Calculated properties

According to DFT (PBEsol), Sc4AsSe3 (Cmmm) has a B0 of 89 GPa.